DFT results

Formula & Space group & Case & Method & Remark & Result \\
\hline
InAlP$_2$S$_8$ & P222 & - & r2SCAN+rVV10 & has imaginary modes & most imaginary phonon frequency -12 cm-1; highest phonon frequency 599 cm-1; highest longitudinal phonon frequency at gamma 599 cm-1 \\
Y$_2$VO$_4$(PO$_4$) & I$\bar{4}$m2 & 300 K & DFT-r2SCAN & - & cubic forces at classical thermal displacements percent of harmonic 13; four phonon percent of heat carrying phonons scattering 6; tunnelling percent of conductivity 4 \\